According to rigid-ion Morse (force field), Ruddlesden-Popper Sr2ZrO4 [I4/mmm] (external pressure of 4 GPa) has an elastic constant C44 of 37.95 GPa, a Poisson's ratio (Hill average) of 0.300, a longitudinal speed of sound in a polycrystal of 6.700 km/s, a transverse speed of sound in a polycrystal of 3.580 km/s and an elastic Debye temperature of 479.0 K. According to PET-OMat-S+D3(BJ) (machine-learned potential), Bi2OS2 [P4/nmm] has an elastic constant C44 of 14.59 GPa. At the MACE-MPA-0 (machine-learned potential) level, ordered Ge2.5Si0.5N4 [R-3m] shows an elastic constant C44 of 144.2 GPa. At the MACE-MPA-0 (machine-learned potential) level, titanium niobium oxide (TiNbO4) [R-3m] shows an elastic constant C44 of 138.5 GPa, a Poisson's ratio (Hill average) of 0.380, a longitudinal speed of sound in a polycrystal of 7.551 km/s, a transverse speed of sound in a polycrystal of 3.318 km/s and an elastic Debye temperature of 514.4 K. According to MACE-MPA-0 (machine-learned potential), MnHgTe2 [P-4m2] (remark: not the ground state) has an elastic constant C44 of 17.58 GPa. According to PET-MAD-S 1.6 (machine-learned potential), yttrium aluminum nitride (Y4AlN5) [R-3m] has an elastic constant C44 of 111.7 GPa, a Poisson's ratio (Hill average) of 0.265, a longitudinal speed of sound in a polycrystal of 7.109 km/s, a transverse speed of sound in a polycrystal of 4.018 km/s and an elastic Debye temperature of 560.1 K. According to MACE-MPA-0 (machine-learned potential), sodium lithium bismuth oxide (NaLiBi2O6) [R3] has an elastic constant C44 of 56.43 GPa, a Poisson's ratio (Hill average) of 0.261, a longitudinal speed of sound in a polycrystal of 4.708 km/s, a transverse speed of sound in a polycrystal of 2.677 km/s and an elastic Debye temperature of 376.2 K. According to PET-OMat-S (machine-learned potential), magnesium yttrium sulfide (MgY2S4) [P-6m2] has an elastic constant C44 of 6.09 GPa, a Poisson's ratio (Hill average) of 0.421, a longitudinal speed of sound in a polycrystal of 4.790 km/s, a transverse speed of sound in a polycrystal of 1.772 km/s and an elastic Debye temperature of 196.5 K. At the PET-OMat-S (machine-learned potential) level, Bi2FeAlO6 [R3] (remark: not the ground state) shows an elastic constant C44 of 48.06 GPa, a Poisson's ratio (Hill average) of 0.292, a longitudinal speed of sound in a polycrystal of 4.831 km/s, a transverse speed of sound in a polycrystal of 2.620 km/s and an elastic Debye temperature of 378.7 K. According to PET-OMat-S (machine-learned potential), lithium vanadium oxide (Li4VO4) [I-4] has an elastic constant C44 of 29.59 GPa, a Poisson's ratio (Hill average) of 0.337, a longitudinal speed of sound in a polycrystal of 6.373 km/s, a transverse speed of sound in a polycrystal of 3.162 km/s and an elastic Debye temperature of 451.3 K. At the PET-OMat-S (machine-learned potential) level, intermetallic Cd5Sn [R32] shows an elastic constant C44 of 0.49 GPa. At the PET-OMat-S (machine-learned potential) level, Y2MgP2Br2 [R3m] shows an elastic constant C44 of 9.95 GPa, a Poisson's ratio (Hill average) of 0.336, a longitudinal speed of sound in a polycrystal of 3.822 km/s, a transverse speed of sound in a polycrystal of 1.901 km/s and an elastic Debye temperature of 206.4 K. According to GGA-PBE, ZrNiGe half-Heusler has an elastic constant C44 of 79.69 GPa. According to MACE-MPA-0 (machine-learned potential), intermetallic CoAlCu2 [P4mm] has an elastic constant C44 of 105.5 GPa and a Poisson's ratio (Hill average) of 0.346. According to GGA-PBEsol, Sb2Ti2O7 [Fd-3m] has an elastic constant C44 of 69.54 GPa, a Poisson's ratio (Hill average) of 0.314, a longitudinal speed of sound in a polycrystal of 7.084 km/s, a transverse speed of sound in a polycrystal of 3.690 km/s and an elastic Debye temperature of 538.4 K. At the PET-OMat-S (machine-learned potential) level, NiAs-type TiAs [P6_3/mmc] (initialized in the NiAs-type phase) shows an elastic constant C44 of 106.1 GPa, an energy relative to the P63/mmc structure of 10.39 meV/atom, a Poisson's ratio (Hill average) of 0.293, a longitudinal speed of sound in a polycrystal of 5.654 km/s, a transverse speed of sound in a polycrystal of 3.057 km/s and an elastic Debye temperature of 389.4 K. According to PET-MAD-S 1.6 (machine-learned potential), YHfC2 [R-3m] has an elastic constant C44 of 116.0 GPa, a Poisson's ratio (Hill average) of 0.206, a longitudinal speed of sound in a polycrystal of 5.812 km/s, a transverse speed of sound in a polycrystal of 3.537 km/s and an elastic Debye temperature of 479.4 K. According to Stillinger-Weber (force field), Hg2Zn3S4Se [R3m] has an elastic constant C44 of 24.09 GPa. At the PET-OMAD-S+D3(BJ) (machine-learned potential) level, TiSn3S4Se4 [P3m1] shows an elastic constant C44 of 14.72 GPa. At the GGA-PBEsol level, CdGeNSb [P3m1] shows an elastic constant C44 of 8.88 GPa, a Poisson's ratio (Hill average) of 0.350, a longitudinal speed of sound in a polycrystal of 3.866 km/s, a transverse speed of sound in a polycrystal of 1.859 km/s and an elastic Debye temperature of 220.9 K. According to PET-OMat-S (machine-learned potential), RuNi2AgAl4 [R-3m] has an elastic constant C44 of 54.25 GPa, a Poisson's ratio (Hill average) of 0.329, a longitudinal speed of sound in a polycrystal of 5.797 km/s, a transverse speed of sound in a polycrystal of 2.929 km/s and an elastic Debye temperature of 410.7 K. According to GFN1-xTB (tight binding), tin silicide (SnSi5) [P3m1] has an elastic constant C44 of 30.71 GPa, a Poisson's ratio (Hill average) of 0.291, a Vickers hardness (empirical estimate) of 5.553 GPa, a longitudinal speed of sound in a polycrystal of 6.377 km/s, a transverse speed of sound in a polycrystal of 3.465 km/s and an elastic Debye temperature of 402.3 K. At the PBE+D3(BJ) level, magnesium silver telluride (Mg3Ag2Te4) [P-43m] shows an elastic constant C44 of 9.26 GPa, a Poisson's ratio (Hill average) of 0.404, a longitudinal speed of sound in a polycrystal of 3.337 km/s, a transverse speed of sound in a polycrystal of 1.337 km/s and an elastic Debye temperature of 143.8 K. At the MEAM (force field) level, MnFe3Ni12 [P4/mmm] shows an elastic constant C44 of 105.0 GPa, a Poisson's ratio (Hill average) of 0.292, a longitudinal speed of sound in a polycrystal of 5.925 km/s, a transverse speed of sound in a polycrystal of 3.209 km/s and an elastic Debye temperature of 475.9 K.